{"compound": "amorphous Si3N4 with 4.3 NH2 and 4.3 NH per nm²", "system": "tetrakis(dimethylamido)hafnium adsorbed on a full inhibitor layer of HCOOH (bound by HCOOH + NH2* → CHO2* + NH3; 4.3 per nm²), 1.16 nm² cell", "method": "transition-state theory on HSE06-D3(BJ)//r2SCAN+rVV10", "remark": "not checked against measurements; one patch of a glass that a learned potential made; the slab has a lower form; with estimated vibrations", "Arrhenius E_des for intact molecular desorption at 250 °C [eV]": 0.97, "log10[k_des,mol (s⁻¹)] at 150 °C": 9.8, "log10[k_des,mol (s⁻¹)] at 250 °C": 12.1}
{"compound": "amorphous SiO2 with 4.1 OH/nm²", "system": "(cyclopentadienyl)indium adsorbed on a full inhibitor layer of (dimethylamino)trimethylsilane (bound by SiMe3(NMe2) + H* → SiC3H9* + C2H7N; 2.8 per nm²), lateral cell area: 1.45 nm²", "method": "transition-state theory on HSE06-D3(BJ)//r2SCAN+rVV10", "remark": "not checked against measurements; one patch of a glass that a learned potential made; the slab has a lower form; with estimated vibrations", "Arrhenius E_des for intact molecular desorption at 250 °C [eV]": 0.37, "log10[k_des,mol (s⁻¹)] at 150 °C": 11.7, "log10[k_des,mol (s⁻¹)] at 250 °C": 12.6, "log10[k_des,mol (s⁻¹)] at 350 °C": 13.1}
{"compound": "bare Ru(0001)", "system": "HfCl4 adsorbed on a full inhibitor layer of butylamine (bound by BuNH2 → C4H10N* + ½ H2; 2.5 per nm²), 1.57 nm² cell", "method": "transition-state theory on r2SCAN+rVV10", "remark": "not checked against measurements; with estimated vibrations", "Arrhenius E_des for intact molecular desorption at 250 °C [eV]": 0.97, "log10 of the prefactor of molecular desorption in s⁻¹ at 250 °C": 17.6, "log10[k_des,mol (s⁻¹)] at 150 °C": 6.0, "log10[k_des,mol (s⁻¹)] at 250 °C": 8.2, "log10[k_des,mol (s⁻¹)] at 350 °C": 9.7}
{"compound": "amorphous HfO2 with 6.7 OH/nm²", "system": "diethyl disulfide adsorbed, lateral cell area: 1.19 nm²", "method": "transition-state theory on ωB97M-V//r2SCAN+rVV10", "remark": "not checked against measurements; one patch of a glass that a learned potential made", "Arrhenius E_des for intact molecular desorption at 250 °C [eV]": 1.22, "log10[k_des,mol (s⁻¹)] at 150 °C": 2.7, "log10[k_des,mol (s⁻¹)] at 250 °C": 5.5, "log10[k_des,mol (s⁻¹)] at 350 °C": 7.4, "log10[k_des,mol (s⁻¹)] at 450 °C": 8.7}
{"compound": "bare TiN(100)", "system": "MoO2Cl2 adsorbed on a full inhibitor layer of ethanethiol (bound by EtSH → C2H5S* + ½ H2; 5.0 per nm²), less one molecule per cell,, 1.78 nm² cell", "method": "transition-state theory on rev-vdW-DF2//r2SCAN+rVV10", "remark": "not checked against measurements; its electronic state is in doubt; the inhibitors move aside, over an unknown barrier; with estimated vibrations", "Arrhenius E_des for intact molecular desorption at 400 °C [eV]": 2.37, "log10[k_des,mol (s⁻¹)] at 250 °C": -3.8, "log10[k_des,mol (s⁻¹)] at 400 °C": 1.3, "log10[k_des,mol (s⁻¹)] at 550 °C": 4.6}
{"compound": "amorphous Al2O3 with 7.2 OH/nm²", "system": "H2 adsorbed on a full inhibitor layer of (dimethylamino)trimethylsilane (bound by SiMe3(NMe2) + H* → SiC3H9* + C2H7N; 2.7 per nm²), lateral cell area: 1.11 nm²", "method": "transition-state theory on ωB97M-V//r2SCAN+rVV10", "remark": "r2SCAN+rVV10 missed its lab check on layers' densities and losses; one patch of a glass that a learned potential made; the slab has a lower form", "Arrhenius E_des for intact molecular desorption at 250 °C [eV]": 0.03, "log10[k_des,mol (s⁻¹)] at 150 °C": 12.1, "log10[k_des,mol (s⁻¹)] at 250 °C": 12.2, "log10[k_des,mol (s⁻¹)] at 350 °C": 12.3, "log10[k_des,mol (s⁻¹)] at 450 °C": 12.3}
{"compound": "hydroxylated m-ZrO2(-111) surface (4.5 bridging OH/nm²)", "system": "tricarbonyl(trimethylenemethane)ruthenium adsorbed on a full inhibitor layer of aniline (bound by aniline + OH* → C6H6N* + H2O; 2.3 per nm²), lateral cell area: 1.33 nm²", "method": "transition-state theory on r2SCAN+rVV10", "remark": "not checked against measurements; with estimated vibrations", "Arrhenius E_des for intact molecular desorption at 250 °C [eV]": 0.85, "log10 of the prefactor of molecular desorption in s⁻¹ at 250 °C": 17.4, "log10[k_des,mol (s⁻¹)] at 150 °C": 7.3, "log10[k_des,mol (s⁻¹)] at 250 °C": 9.2, "log10[k_des,mol (s⁻¹)] at 350 °C": 10.5}
{"compound": "bare (110) face of tungsten", "system": "1,2-ethanedithiol adsorbed, lateral cell area: 1.13 nm²", "method": "transition-state theory on r2SCAN+rVV10", "Arrhenius E_des for intact molecular desorption at 250 °C [eV]": 3.07, "log10 of the prefactor of molecular desorption in s⁻¹ at 250 °C": 19.5, "log10[k_des,mol (s⁻¹)] at 150 °C": -17.1, "log10[k_des,mol (s⁻¹)] at 250 °C": -10.1, "log10[k_des,mol (s⁻¹)] at 350 °C": -5.4, "log10[k_des,mol (s⁻¹)] at 450 °C": -2.0}
{"compound": "bare (110) face of molybdenum", "system": "tetraisopropoxohafnium adsorbed, lateral cell area: 1.54 nm²", "method": "transition-state theory on r2SCAN+rVV10", "Arrhenius E_des for intact molecular desorption at 250 °C [eV]": 3.73, "log10 of the prefactor of molecular desorption in s⁻¹ at 250 °C": 22.6, "log10[k_des,mol (s⁻¹)] at 150 °C": -21.9, "log10[k_des,mol (s⁻¹)] at 250 °C": -13.4, "log10[k_des,mol (s⁻¹)] at 350 °C": -7.6, "log10[k_des,mol (s⁻¹)] at 450 °C": -3.5}
{"compound": "clean C54-TiSi2(001)", "system": "HfI4 adsorbed, lateral cell area: 1.57 nm²", "method": "transition-state theory on optB88-vdW//r2SCAN+rVV10", "remark": "not checked against measurements; the slab has a lower form", "Arrhenius E_des for intact molecular desorption at 250 °C [eV]": 4.41, "log10[k_des,mol (s⁻¹)] at 150 °C": -33.9, "log10[k_des,mol (s⁻¹)] at 250 °C": -23.8, "log10[k_des,mol (s⁻¹)] at 350 °C": -17.0, "log10[k_des,mol (s⁻¹)] at 450 °C": -12.1}